Within HSE06, YLuTi2O6 (P-3m1) (remark: doubtful: a missing or small moment may come from starting with too little spin, or none) is found to have a largest atomic spin magnetic moment of 0.001 μ_B.
Within HSEsol, ReTe2 (P-6m2) (same cell size and shape as WTe2) (remark: doubtful) is found to have a largest atomic spin magnetic moment of 1.126 μ_B.
Within HSE06, Mg6FeS6O2 (I4/mmm) is found to have a largest atomic spin magnetic moment of 2.254 μ_B.
EuOBr (P4/nmm) (uniaxial [001] strain of +2.4%) was studied in HSE06+D3(BJ), where its largest atomic spin magnetic moment equals 5.913 μ_B.
Within PBEsol, Rb2LiNiF6 (Fm-3m) (spins alternating (111) planes) is found to have a largest atomic spin magnetic moment of 0.780 μ_B and a total energy minus that of the run with ferromagnetic starting moments of 17.57 meV per Ni atom.
C8H24N6NiO4 (P-1) was studied in rVV10, where its largest atomic spin magnetic moment equals 1.476 μ_B.
Within PBEsol+U, ZrCrSb (Pnma) (uniaxial [010] strain of +1.6%) is found to have a largest atomic spin magnetic moment of 3.852 μ_B.
Na2HgMnCl6 (R3) (ferromagnetic (10-10) sheets with alternating magnetization) was studied in HSE06, where its largest atomic spin magnetic moment equals 4.559 μ_B.